Simulation summary

compound  case  functional  DOS within ~0.2 eV of EF [states/eV per atom]
La3Bi7  thin (010)-oriented layer, approx. thickness 13 Å, Sb instead of the outermost Bi  HSE06  0.408